Q: What does MACE-MPA-0 (machine-learned potential) give for a nanosheet of SnSiS2Se2 (under an in-plane biaxial strain of +3%)?
A: The strain energy is 20.78 meV/atom and the average in-plane stress (tensile positive) is 2.712 N/m.

Task: estimate the MACE-MPA-0+D3(BJ) (machine-learned potential) result for 1T-stannic selenide (#164) (applied [1-100]–[11-20] shear of +4.5%) (remark: without LO-TO splitting).
Answer: highest-frequency Γ mode without LO–TO splitting 214 1/cm

Task: estimate the PET-OMAD-S (machine-learned potential) result for trigonal Ga2AlBN4 (#156) (P = 8 GPa).
Answer: atomic volume 9.5 A^3/atom

Q: What does r2SCAN give for hexagonal HfTiSbP (#186)?
A: The calculated Eg is 0.00 eV.

Task: estimate the WC result for monoclinic ZrPtS4 (#10).
Answer: calculated min. direct gap 0.726 eV

Q: What does PBEsol give for HfTi3O8 (Cm) (+1.2% biaxial strain in the (001) plane)?
A: The maximum distance from O to its first-shell neighbors is 2.353 angstrom and the out-of-plane strain normal to (001) is -1.146 %.

Task: estimate the PBE result for monoclinic Sc3AlO6 (#8) (in the Ga3AlO6 lattice).
Answer: CBM effective mass 0.92 m_0

When NaAu2 (C15 (Cu2Mg type), Fd-3m) at ambient pressure is measured, a = 7.79 Å.
Task: estimate the PBEsol result for cubic NaAu2 (#227) (P = 10 GPa).
Answer: a 7.610 angstrom, volumetric mass density 12.57 g/cc, average nearest-neighbor distance 2.845 angstrom, min. Au–1NN distance 2.690 angstrom, maximum distance from Au to its first-shell neighbors 2.690 angstrom and dilatation ΔV/V -8.578 %